Simulation summary

| Formula | Space group | Functional | Result |
|---|---|---|---|
| CsAgTe | P4/nmm, no. 129 | r²SCAN | density ρ 5.66 g/cc; E_hull (compound itself excluded from the hull) 49 meV/atom; E_coh per atom 2.68 eV/atom |
| IrSn2Te | P-3m1, no. 164 | r2SCAN+rVV10 | density ρ 9.30 g/cc; E_coh per atom 4.45 eV/atom; density of states at the Fermi energy 0.32 per eV per atom |